Calculated properties

Calculations on RaAgAmS$_{3}$ (C2/m) with r2SCAN+rVV10 yield a V/N of 25.9 Å3/atom.
With r2SCAN+U, we obtain for K$_{3}$PuSi$_{2}$O$_{7}$ (Cmcm) a V/N of 16.3 Å3/atom.
Calculations on Au$_{2}$InBi (R$\bar{3}$m) with r2SCAN meta-GGA yield a V/N of 24.0 Å3/atom.
Calculations on La3Ag3Au (Imm2) with r2SCAN meta-GGA yield a V/N of 27.0 Å3/atom.
Calculations on Np$_{2}$O$_{5}$Cl$_{4}$ (P$\bar{1}$) with r2SCAN+rVV10 yield a V/N of 21.9 Å3/atom.
With r2SCAN+rVV10, we obtain for KBa2P (R3m) a V/N of 55.3 Å3/atom.
With r2SCAN meta-GGA, we obtain for LaZnAsN (P6$_{3}$mc) a V/N of 20.4 Å3/atom.
With r2SCAN meta-GGA, we obtain for Cs$_{3}$AmF$_{7}$ (Cm) a V/N of 23.4 Å3/atom.
With r2SCAN meta-GGA, we obtain for MnNi$_{2}$Ga$_{2}$ (P$\bar{3}$m1) a V/N of 13.7 Å3/atom.
Calculations on Ba$_{3}$CuRu$_{2}$O$_{9}$ (C2/m) with r2SCAN meta-GGA yield a V/N of 13.1 Å3/atom.
Calculations on Sr2LaAl2O7 (I4/mmm) with r2SCAN meta-GGA yield a V/N of 12.0 Å3/atom.
With r2SCAN meta-GGA, we obtain for LaScO$_{2}$Te (Cmcm) a V/N of 19.7 Å3/atom.